Within optB86b-vdW, In₆P₃Sb₂As (P31m, #157) (remark: doubtful: it includes the strain energy of another functional's geometry) is found to have a mixing energy relative to In₂PAs and In₂PSb in the P3m1 structure of -0.803 meV per atom.